Calculated properties

Formula & Symmetry & System & Functional & Remark & Result \\
\hline
RuCu$_2$O$_5$ (ruthenium copper oxide) & C2/m & neutral missing O atom (1-fold site), 32-atom supercell & r2SCAN+D3(BJ) & - & density of states within about 0.4 eV of the Fermi level 0.534 states/eV per atom \\
KIO$_3$ & R3 & substitutional N on the O site (site 2 of 4), 1 in every 24 substituted & LDA & - & net spin moment of the cell 1 μB; largest spin moment on one atom 0.866 μB \\
(001) Mn$_4$GeS$_8$ surface & F$\bar{4}$3m & t$_{film}$ = 4.6 Å & HSE06 & doubtful: it includes the strain energy of another functional's geometry & surface energy -0.05 J/m2 \\
Ru$_3$Co$_4$Ge$_2$Si$_2$ & P3m1 & substitutional Fe on the Ru site (7-fold site), 1 in every 9 substituted & PBEsol & - & density of states within about 0.4 eV of the Fermi level 1.004 states/eV per atom; spin polarisation near the Fermi level -8.61 %; largest spin moment on one atom 1.716 μB \\
BaCa2P2 & P-3m1 & (10-11) surface, 14.5 Å film & LDA & - & ionization potential 3.50 eV \\
(11$\bar{2}$0) intermetallic Fe$_2$CoNi surface & R3m & t$_{film}$ = 7.4 Å & r2SCAN+rVV10 & doubtful: the cells may differ in a second way, such as a distortion that only some of them made, so their differences needn't come from the stated change & density of states within about 0.2 eV of the Fermi level 0.758 states/eV per atom; spin polarisation near the Fermi level -55.66 % \\
intermetallic MgRu$_2$Al$_3$ & P4/mmm & substitutional Cu on the Mg site, 1 in every 9 substituted & r²SCAN & doubtful & density of states within about 0.4 eV of the Fermi level 0.264 states/eV per atom \\
Co$_3$Al$_2$Si (cobalt aluminum silicide) & P4/mmm & (110) surface, t$_{film}$ = 5.9 Å & HISS & doubtful: it includes the strain energy of another functional's geometry & surface energy 1.68 J/m2 \\